Computed values

r2SCAN+rVV10 gives tetragonal KN₄Sr (space group I4₁/amd) an intraband plasma frequency for a-axis polarisation of 1.71 eV, a plasma frequency along the b axis of 1.71 eV, a plasma frequency along the c axis of 1.96 eV and a highest Drude plasma frequency along any direction of 1.96 eV.

r2SCAN+rVV10 gives Ti2NbO6 (space group P42/mnm) an intraband plasma frequency for a-axis polarisation of 2.54 eV, a plasma frequency along the b axis of 2.54 eV, a plasma frequency along the c axis of 2.81 eV and a highest Drude plasma frequency along any direction of 2.81 eV.

r2SCAN+rVV10 predicts that rhombohedral Rh₂Se₃ (space group R3̄m) has an intraband plasma frequency for a-axis polarisation of 2.88 eV, a plasma frequency along the b axis of 2.88 eV, a plasma frequency along the c axis of 2.34 eV and a highest Drude plasma frequency along any direction of 2.88 eV.

r2SCAN+rVV10 predicts that monoclinic Se₃Zr₂ (space group C2/m) has an intraband plasma frequency for a-axis polarisation of 3.71 eV, a plasma frequency along the b axis of 4.11 eV, a plasma frequency along the c axis of 3.11 eV and a highest Drude plasma frequency along any direction of 4.11 eV.

r2SCAN+rVV10 gives tetragonal AsGa₂Ta₅ (space group I4/mcm) an intraband plasma frequency for a-axis polarisation of 2.70 eV, a plasma frequency along the b axis of 2.70 eV, a plasma frequency along the c axis of 2.54 eV and a highest Drude plasma frequency along any direction of 2.70 eV.

r2SCAN+rVV10 predicts that tetragonal Au₂BaSn₂ (space group P4/nmm) has an intraband plasma frequency for a-axis polarisation of 5.54 eV, a plasma frequency along the b axis of 5.54 eV, a plasma frequency along the c axis of 3.67 eV and a highest Drude plasma frequency along any direction of 5.54 eV.

r2SCAN+rVV10 gives monoclinic Nb₂Se₃ (space group P2₁/m) an intraband plasma frequency for a-axis polarisation of 1.32 eV, a plasma frequency along the b axis of 2.44 eV, a plasma frequency along the c axis of 1.41 eV and a highest Drude plasma frequency along any direction of 2.44 eV.

r2SCAN+rVV10 gives monoclinic Cd₂Na₂Te₅Tl₃ (space group C2/m) an intraband plasma frequency for a-axis polarisation of 2.06 eV, a plasma frequency along the b axis of 2.29 eV, a plasma frequency along the c axis of 0.99 eV and a highest Drude plasma frequency along any direction of 2.29 eV.

r2SCAN+rVV10 predicts that cubic BiHgLi₂ (space group F4̄3m) has an intraband plasma frequency for a-axis polarisation of 4.65 eV, a plasma frequency along the b axis of 4.65 eV, a plasma frequency along the c axis of 4.65 eV and a highest Drude plasma frequency along any direction of 4.65 eV.

r2SCAN+rVV10 gives tetragonal Ir₂Sc₃ (space group I4/mmm) an intraband plasma frequency for a-axis polarisation of 2.61 eV, a plasma frequency along the b axis of 2.61 eV, a plasma frequency along the c axis of 4.99 eV and a highest Drude plasma frequency along any direction of 4.99 eV.

r2SCAN+rVV10 predicts that monoclinic CaIn₄ (space group C2/m) has an intraband plasma frequency for a-axis polarisation of 2.90 eV, a plasma frequency along the b axis of 3.95 eV, a plasma frequency along the c axis of 3.61 eV and a highest Drude plasma frequency along any direction of 3.95 eV.

r2SCAN+rVV10 gives tetragonal AsHfSi (space group P4/nmm) an intraband plasma frequency for a-axis polarisation of 6.18 eV, a plasma frequency along the b axis of 6.18 eV, a plasma frequency along the c axis of 2.70 eV and a highest Drude plasma frequency along any direction of 6.18 eV.